Compound, Symmetry, Theory, Result, expt.
AlSiTe3, P-31m, r²SCAN, density 4.75 g/cm³; energy above competing phases 9 meV/atom; cohesive energy 3.35 eV/atom, -
intermetallic Nb₇Ga₂₄Pb, "P4/mmm, #123", r²SCAN, magnetic moment 0.00 μB per atom, -
Ag2SiSe3, P21/c, r²SCAN, magnetic moment 0.00 μB per atom, -
perovskite barium stannate, -, r²SCAN, bulk modulus 159 GPa, "bulk modulus 145.87 GPa (ceramic, 298 K, 95% dense, derived from measured E and G)"